Calculations on LiBC4N4 (space group P-43m) with r2SCAN meta-GGA yield a formation energy of -0.07 eV atom⁻¹.